the study of doping limits (r2SCAN+rVV10, against HSE06's band edges) run on rhombohedral BiSbTe₃ (R3m) finished: upper limit of the Fermi level under n-type doping, measured down from the CBM = 0.17 eV, Fermi-level limit for hole doping, measured upward from the top of the valence band = -0.22 eV
the study of doping limits (r2SCAN, against HSE06's band edges) run on c-Hf₃N₄ finished: upper limit of the Fermi level under n-type doping, measured down from the CBM = 0.30 eV, Fermi-level limit for hole doping, measured upward from the top of the valence band = 0.07 eV
the study of doping limits (r2SCAN, against HSE06's band edges) run on chalcopyrite ZnSiP2 (I-42d) finished: upper limit of the Fermi level under n-type doping, measured down from the CBM = -0.065 eV, Fermi-level limit for hole doping, measured upward from the top of the valence band = -0.07 eV
the study of doping limits (r2SCAN, against HSE06's band edges) run on monoclinic Sr₂CaMoO₆ (P2₁/c) finished: upper limit of the Fermi level under n-type doping, measured down from the CBM = -0.57 eV, Fermi-level limit for hole doping, measured upward from the top of the valence band = 1.72 eV
the study of doping limits (r2SCAN, against HSE06's band edges) run on tetragonal CdZnSe₂ (P4̄m2) finished: upper limit of the Fermi level under n-type doping, measured down from the CBM = -0.59 eV, Fermi-level limit for hole doping, measured upward from the top of the valence band = -0.26 eV
the study of doping limits (r2SCAN, against HSE06's band edges) run on orthorhombic KSCN finished: upper limit of the Fermi level under n-type doping, measured down from the CBM = 1.79 eV, Fermi-level limit for hole doping, measured upward from the top of the valence band = 1.54 eV, larger of the n-type and p-type doping limits = 1.79 eV
the study of doping limits (r2SCAN, against HSE06's band edges) run on cubic La₂Pd₂O₇ (Fd3̄m) finished: upper limit of the Fermi level under n-type doping, measured down from the CBM = -0.61 eV, Fermi-level limit for hole doping, measured upward from the top of the valence band = 0.25 eV, min(n-type doping limit below CBM, p-type doping limit above VBM) = -0.61 eV
the study of doping limits (r2SCAN+rVV10, against HSE06's band edges) run on InGa2N3 (Cmc21) finished: upper limit of the Fermi level under n-type doping, measured down from the CBM = -1.41 eV, Fermi-level limit for hole doping, measured upward from the top of the valence band = 0.04 eV